## lone Zn atom on a substrate-free pristine 1H-WS2 single layer
HSE06+rVV10 on r²SCAN+rVV10 geometries results
remark: the same calculation in r2SCAN+rVV10 missed its lab check
adsorption energy at the most stable site, relative to the isolated atom (positive = bound): 0.19 eV
ΔETS for atom permeation, referenced to the gas-phase atom: 6.14 eV

## single Ti atom on freestanding 1H-MoSe2 monolayer with an Se divacancy formed by removing the top and bottom Se atoms of one column
r²SCAN+rVV10 results
remark: this method missed its lab check
adsorption energy at the most stable site, relative to the isolated atom (positive = bound): 4.73 eV
ΔETS for atom permeation, referenced to the gas-phase atom: -2.50 eV
energy at the most stable site relative to bulk Ti: 0.15 eV
saddle-point energy for Ti permeation through the sheet, relative to bulk Ti: 2.37 eV
lowest-energy-site energy with respect to an adatom on the pristine monolayer: -2.75 eV
energy change from an adatom on the pristine sheet to the transition state for crossing the sheet: -0.52 eV

## one Cu atom on free-standing pristine monolayer 1T-PtS2
HSE06+rVV10 on r²SCAN+rVV10 geometries results
remark: the same calculation in r2SCAN+rVV10 missed its lab check
adsorption energy at the most stable site, relative to the isolated atom (positive = bound): 1.75 eV
ΔETS for atom permeation, referenced to the gas-phase atom: 0.76 eV

## one Sb atom on free-standing monolayer 1H-MoTe2 with two Te vacancies, one in each face and as close as they can be
RPBE on r²SCAN+rVV10 geometries results
remark: the same calculation in r2SCAN+rVV10 missed its lab check
adsorption energy at the most stable site, relative to the isolated atom (positive = bound): 2.35 eV
ΔETS for atom permeation, referenced to the gas-phase atom: -1.92 eV
lowest-energy-site energy with respect to an adatom on the pristine monolayer: -2.37 eV
energy change from an adatom on the pristine sheet to the transition state for crossing the sheet: -1.94 eV